Calculated properties

| crystal | space group | theory | remark | La3In2–Ce3In2 mixing energy (Immm endmembers as reference) [meV/atom] |
|---|---|---|---|---|
| La2CeIn2 | Immm | PBEsol | doubtful: the cell and its end members may not have kept one structure | 45.43 |
| In2Ce2La | Imm2 | PET-OMat-S (machine-learned potential) | doubtful: the cell and its end members may not have kept one structure | 11.24 |